compound; space group; case; functional; remark; ²⁵Mg isotropic hyperfine coupling constant [MHz]; anisotropic ²⁵Mg hyperfine coupling constant b (A∥ = a + 2b) [MHz]
magnesium oxide; Fm3̄m; (N_O + N_O) complex, charge +1, spin 1/2, about D2h symmetry, nucleus: Mg with 4 O at 1.95 to 2.20 Å and 2 N at 1.97 Å, 1.97 Å from the atom with the most spin, mean of 2 alike; r2SCAN on HSE06 geometries; "this charge is never the stable one; the isotropic part lacks core polarization"; 2.24; -0.25